Simulation summary

Zn3BeAlAsS4 (C2), P on S's site | the study of a defect (r2SCAN, along one configuration coordinate) | defect's Huang-Rhys factor 7.9 | room-temperature width of the acceptor's emission band 0.31 eV
Ti₄Pb₂O₉F₂ (C2/m), aluminum-on-titanium substitution (Al(Ti)) | the study of a defect (r2SCAN, along one configuration coordinate) | defect's Huang-Rhys factor 21.0
HfHgCuNaO₄ (Pbcm), nickel-on-copper substitution (Ni(Cu)) | the study of a defect (r2SCAN, along one configuration coordinate) | defect's Huang-Rhys factor 25.5 | room-temperature width of the acceptor's emission band 0.55 eV
K8Ag8Mg8HfSn7O32 (P1), Pd on Ag's site | the study of a defect (r2SCAN+rVV10, along one configuration coordinate) | defect's Huang-Rhys factor 4.0 | room-temperature width of the acceptor's emission band 0.36 eV
copper(I) tetrabromoaluminate (CuAlBr₄) (P-42c), selenium-on-bromine substitution (Se(Br)) | the study of a defect (r2SCAN+rVV10, along one configuration coordinate) | defect's Huang-Rhys factor 6.0
ZnMg₂Te₃ (Cc), antimony-on-tellurium substitution (Sb(Te)) | the study of a defect (r2SCAN+rVV10, along one configuration coordinate) | defect's Huang-Rhys factor 13.4 | room-temperature width of the acceptor's emission band 0.33 eV
Be4Se3S (I-42m), As on Se's site | the study of a defect (r2SCAN, along one configuration coordinate) | defect's Huang-Rhys factor 7.4 | room-temperature width of the acceptor's emission band 0.43 eV
Li2AgI3 (C2/m), Te on I's site | the study of a defect (r2SCAN+rVV10, along one configuration coordinate) | defect's Huang-Rhys factor 23.9 | room-temperature width of the acceptor's emission band 0.41 eV
arsenic(III) oxide (As₂O₃) (P2₁), germanium-on-arsenic substitution (Ge(As)) | the study of a defect (r2SCAN+rVV10, along one configuration coordinate) | defect's Huang-Rhys factor 15.5 | room-temperature width of the acceptor's emission band 0.67 eV
beta-zinc diphosphide, silicon-on-phosphorus substitution (Si(P)) | the study of a defect (r2SCAN, along one configuration coordinate) | defect's Huang-Rhys factor 4.0 | room-temperature width of the acceptor's emission band 0.21 eV
GaRbSe₂ (C2/c), arsenic-on-selenium substitution (As(Se)) | the study of a defect (r2SCAN, along one configuration coordinate) | defect's Huang-Rhys factor 25.3
Al₁₆P₈I₁₃Br₁₁ (P1), tellurium-on-iodine substitution (Te(I)) | the study of a defect (r2SCAN, along one configuration coordinate) | defect's Huang-Rhys factor 13.6 | room-temperature width of the acceptor's emission band 0.37 eV
PdK₂Si₅S₁₂ (P4/n), phosphorus-on-sulfur substitution (P(S)) | the study of a defect (r2SCAN, along one configuration coordinate) | defect's Huang-Rhys factor 7.3
Zn2Al2Se5 (Cmc21), As on Se's site | the study of a defect (r2SCAN, along one configuration coordinate) | defect's Huang-Rhys factor 10.0 | room-temperature width of the acceptor's emission band 0.36 eV
TeSeO₄ (Ima2), nitrogen-on-oxygen substitution (N(O)) | the study of a defect (r2SCAN, along one configuration coordinate) | defect's Huang-Rhys factor 20.5 | room-temperature width of the acceptor's emission band 0.62 eV
Ga₂Mg₂Te₂S₃ (P-3m1), lithium-on-magnesium substitution (Li(Mg)) | the study of a defect (r2SCAN+rVV10, along one configuration coordinate) | defect's Huang-Rhys factor 17.9 | room-temperature width of the acceptor's emission band 0.42 eV